Within rev-vdW-DF2, cyclo-C(CHCH)CHCHCHCHCH adsorbed on Ru(0001) is found to have a d(C_ads–Ru_surf), shortest of 2.06 Å and a maximum C-C bond length within the adsorbate of 1.46 Å.